| formula | symmetry | case | functional | remark | result |
|---|---|---|---|---|---|
| RuCpEt(CO)2 adsorbed on hydroxylated anatase TiO2(001), with 4.7 terminal OH per nm² | - | intact molecule, surface coverage 0.78 nm^-2 | RPBE-D3//r2SCAN+rVV10 | not checked against measurements; the real surface's reconstruction is left out | E_slab+ads − E_slab − E_ads,free -0.87 eV |
| reaction Si2H6* + Br* → SiH3SiH2* + HBr* on Si-terminated C54-TiSi2(111) precovered with 8.8 Br per nm² | - | surface cell area 1.36 nm² | RPBE//rev-vdW-DF2 | not checked against measurements; the surface itself rearranges; an adsorbed state may be short-lived; the layer rearranges into a higher form than its reference, and a lower one may exist; the layer has a lower arrangement that the search missed; the search may have missed a lower arrangement of the layer; may include a further rebuilding of the surface; the layer is metastable | surface reaction energy ΔE, each adsorbate in its own cell 1.49 eV |
| the Σ5 (210)[001] symmetric tilt grain boundary in fcc Cu | - | pulled along its normal at 0 K with the lateral lattice held, 30-site bicrystal 3.6 Å across at its narrowest with boundaries 12 Å apart, 450 eV cutoff, strain counted from the clean bicrystal's length | DFT (r2SCAN) | - | distance between the Cu-Cu neighbours that the load stretches most (at 0% strain) 2.66 Å; radius of the largest empty sphere between nuclei at 0% strain 2.0 Å |
| interstitial H in amorphous Ga-Zn-O with an Ga/Zn atomic ratio of 1/5 | - | N = 150 atoms, sample 1, E_F − E_CBM = 0, with respect to ½H2 | DD-PBE0 | a learned potential made the glass; not checked against measurements; includes a lasting rearrangement of the glass | formation energy of a hydroxyl with two nearby trapped electrons at the most stable site in charge state -1 -0.61 eV |
| Mo(C6H6)2/β-Mo2N(001) adsorption system, bare surface | - | intact molecule, surface coverage 0.69 nm^-2 | vdW-DF2 | the same calculation in r2SCAN+rVV10 missed its lab check; partly dissociated, with a bond stretched by over 18%; the surface is metastable, as it has a lower form | E_slab+ads − E_slab − E_ads,free -1.24 eV |
| splitting of chemisorbed AlH3 into adsorbed AlH2 and a hydrogen adatom on Al-terminated Al3Ti(110) | - | - | rev-vdW-DF2 | this method puts whole depositions too far uphill | surface reaction energy ΔE, each adsorbate in its own cell 0.05 eV |
| germanium | - | V_Ge–N_Ge, N↑ − N↓ equivalent to 1 μB at q = 0 and 0 μB at q = -1 | hybrid DFT (HSE06) | the spin is unsure; depends on the cell's size; from an extrapolated curve; such barriers missed their lab check, and real ones can be far lower | classical activation energy for hole capture at charge -1, from the CC diagram 0.02 eV |
| CH3NC(CH3)NCH adsorbed on Ru/Si-terminated CsCl-type RuSi(110) | - | - | rev-vdW-DF2 | - | shortest interfacial C–Ru bond, adsorbate C to surface Ru 2.09 Å; shortest interfacial N–Si bond, adsorbate N to surface Si 1.83 Å; shortest interfacial N–Ru bond, adsorbate N to surface Ru 2.17 Å; longest C–N bond in the adsorbed species 1.46 Å; d_C–C of the adsorbed species 1.50 Å |
| YAl3N4 | Cm | F_i, atomically ordered alloy | DD-RSH-CAM | the guest may have taken a host atom's site; this charge state isn't settled | d_NN(F–Al) at q = +3 1.88 Å |
| hydroxylated α-Al2O3(0001) surface with 15.3 bridging OH groups per nm² | - | band of the O-H stretch of hydrogen-bonded OH bonded to two Al (one mode per cell) at the reacting site after the step O-H* + SiCl4 → O-SiCl3* + HCl, cell area 1.4 nm² | r2SCAN+rVV10 | not checked against measurements; the product may have lower forms | surface-normal component of the infrared intensity per cell 130 km/mol |
| first transition state in the aqueous cleavage of the Si-O bond of Si(OCH2CH3)3-OCH2CH3 by water | - | 3 further explicit waters, in pure water, associative path; at this point: Si-O forms and 3 H transfers | ωB97M-V/SMD//B3LYP-D4 | - | Wiberg index of the scissile Si–O bond to the leaving group 0.55; IAO net charge q(Si) of the central atom 1.84 e; IAO-derived partial atomic charge on the O being displaced -0.73 e; Wiberg index for the partially formed Si-O bond 0.56 |
| ZnInGaO4 | R3m | B on Zn's site, ordered model, charge +1, no free-carrier scattering, averaged over directions | PBEsol (partly with r2SCAN force constants) + T-matrix and Boltzmann transport | the same calculation in r2SCAN missed its lab check on dopants that give free carriers; the defect's scattering is probably a little low; the real, disordered material conducts heat much less well | critical defect concentration for a 10% drop in κ_L at 300 K 3.7e+19 cm⁻³; critical defect concentration for a 50% drop in κ_L at 300 K 8.9e+20 cm⁻³ |
| AlN(0001) with 0.75 ML NH2 + 0.25 ML NH3 on the surface Al atoms | - | reaction NH2* + BuSH → SBu* + NH3 (BuSH = butanethiol), 1.00 nm² slab cell, gas phase at 10 Pa | transition-state theory on rev-vdW-DF2//r2SCAN+rVV10 | not checked against measurements; the polar slab has an unscreened field | E_a,des of the gaseous product at 250 °C (Arrhenius) 0.15 eV; log10 of the desorption rate constant of the gaseous product in s⁻¹ at 250 °C 12.2 |
| gas-phase reaction HfCp2Me2 → HfCpMe2 + Cp | - | - | r2SCAN-D4//PBE0-D3(BJ) | not checked against measurements | DH_298 (bond dissociation enthalpy) 413.4 kJ/mol |
| the aqueous cleavage of the B-O bond of B(OH)2-OSi(OH)3 (a cluster model of borosilicate glass) by H2F3⁻ | - | 3 further explicit waters, etchant at 1 mol/L, associative path | ωB97M-V/SMD//B3LYP-D4 | this method missed its lab check | complexation free energy at 25 °C (reactant complex minus separated reactants) 7.8 kJ/mol; free energy of TS1 (B–F formation with H transfer) relative to the isolated reactants at 25 °C 34.8 kJ/mol; Gibbs free energy of the first intermediate (adduct) relative to the separated reactants at 25 °C 7.2 kJ/mol; G_rel of intermediate 2 (adduct, 25 °C, reference: reactants at infinite separation) 20.5 kJ/mol; G_rel of the 3rd TS (B-O bond-breaking step, T = 25 °C, zero at isolated reactants) 22.8 kJ/mol; free energy of the product complex with respect to the isolated reactants at 25 °C -10.1 kJ/mol |
| gaseous MoF5(SH)⁻ | - | doublet, anion of: pentafluoro(sulfanyl)molybdenum | ωB97X-D3(BJ) | - | zero-point vibrational energy (ZPVE) 0.554 eV; harmonic frequency of the softest vibrational mode 101 1/cm; maximum harmonic vibrational wavenumber 2747 1/cm |